Computed values

[r2SCAN meta-GGA] wurtzite BeO (space group P63mc), interstitial Cl (remark: the guest may have taken a host atom's site): shortest Cl–Be separation, defect charge +1 = 1.96 Å, shortest Cl–Be separation, defect charge -1 = 1.88 Å